* LiSr4In3 (No. 166), (01-15)-oriented surface: r2SCAN+rVV10 surface energy 0.69 J/m²
* KZn4Sb3O12 (No. 146), (4-1-32)-oriented surface: r²SCAN (remark: may be polar) surface energy 1.24 J/m²
* NaBa2O (No. 67): r2SCAN+rVV10 contrast of the reflectance between polarisations at 555 nm 8 points
* In4AsP3 (No. 38): r2SCAN+rVV10 lattice thermal conductivity in its best direction at 300 K by the Boltzmann equation in r2SCAN 36.38 W/(m K)
* Pd2Si (No. 139), (101)-oriented surface: r²SCAN surface energy 1.08 J/m²
* CaO2 (I4/mmm): HSE06 magnetic moment 0.00 μB per atom
* Sc4AsSe2 (Cmcm): r2SCAN, for the best-conducting or the mean polarisation (remark: above a zero of ε1 at 0.52 eV that is too damped to count) energy of the lowest plasmon for the best-conducting or the mean polarisation 17.41 eV
* AgCd2AlTe4 (I-42m): HSE06 volume 33.0 Å³ per atom
* VOF2 (Cc): r2SCAN+U computed least direct gap 1.99 eV
* Sc2HfN3 (No. 164): PBEsol resistivity at 300 K of a square wire 8 nm wide, with spin-orbit coupling 27.7 μΩ cm
* AgZn2GaSe4 (No. 82): r2SCANh (remark: without LO-TO splitting) highest zone-center phonon 243 cm⁻¹
* Sc2SnTe4 (C2/m): vdW-DF3-opt2 computed band gap 0.00 eV